At the PBE level, ScZnInO4 [R3m] (+0.5% biaxial strain in the (0001) plane) shows a theoretical min. direct gap of 1.929 eV.